formula; space group; system; theory; remark; result
Mg3Zn5O8; #156; substitutional Y impurity at the Mg site (site 1 of 3), on 1 of 9 sublattice sites; vdW-DF-cx; doubtful: it includes the strain energy of another functional's geometry; ΔE_sub -0.67 eV
Hf5NbCN5; P3m1; V substituting for Hf (site 4 of 5), 1 in 15; r2SCAN+D3(BJ)-ATM; -; DOS within ~0.4 eV of EF 0.300 states/eV per atom
PbMnCl2I2; #10; -; r2SCAN; -; net magnetic moment μ 0.83 Bohr magnetons per atom
(010) Ge5STe4 surface; #8; d_slab = 8.3 Å; PBE; -; surface formation energy 0.21 J m-2